First-principles data

r2SCAN meta-GGA run on amorphous Zr51Ta34Al15 oxide (remark: a learned potential made the glass) finished: static relative permittivity ε_r = 19.358
r2SCAN meta-GGA run on amorphous Si83Al17 oxynitride with 56% N (remark: a learned potential made the glass) finished: static relative permittivity ε_r = 7.404